M'-YTaO4 (P2/c), (010) surface | r2SCAN | valence band maximum below the vacuum level 7.9 eV
Be8Sn8SbAs12P3 (No. 5), (10-1)-oriented surface | r2SCAN | valence band maximum below the vacuum level 4.9 eV
Li5TaO5 (No. 12), (010)-oriented surface | r2SCAN | valence band maximum below the vacuum level 5.7 eV
RbGdPdO3 (No. 12), (001)-oriented surface | r2SCAN+rVV10 | valence band maximum below the vacuum level 2.0 eV